First-principles data

Mg2STe [R-3m] by r2SCAN -> theoretical smallest direct gap 1.696 eV
In3P2As [P3m1] by PBEsol -> theoretical smallest direct gap 0.150 eV
P1 Sr1 [No. 187] by LAK -> theoretical smallest direct gap 1.758 eV
beta-PbO2, -1.2% biaxial strain in the (100) plane by r2SCAN (remark: doubtful: the gap is so narrow that the bands may be crossed or inverted) -> theoretical smallest direct gap 0.390 eV
ilmenite-type LiNbO3 [No. 148] by HSE06 -> theoretical smallest direct gap 5.481 eV [observed: LiNbO3 (R3c): smallest direct gap 3.9 eV (single crystal, 298 K, direct transition)]
Hg1 Mg4 S5 [No. 119] by HSE06 -> theoretical smallest direct gap 2.925 eV, hole mass (harmonic mean over directions) 0.833 m_e, shear modulus (Hill average) 20.16 GPa, Young's modulus (Hill average) 54.33 GPa, elastic constant C11 93.63 GPa, elastic constant C12 34.25 GPa
AlGeS [R-3m] by HSE06+D3(BJ) -> theoretical smallest direct gap 1.080 eV
Ba1 Be1 H1 P1 [No. 156] by TASK -> theoretical smallest direct gap 2.965 eV